Computed values

r2SCAN+D3 run on ScSI (Pmmn) finished: calculated min. direct gap = 2.06 eV
HSE06 run on Be2MgH6 (Ibam) finished: calculated min. direct gap = 6.28 eV
HSE06 run on InBeCuS3 (P21) finished: calculated min. direct gap = 2.16 eV
HSE06 run on ScTlS2 (P63/mmc) finished: calculated min. direct gap = 2.69 eV, D_calc = 5.59 g/cc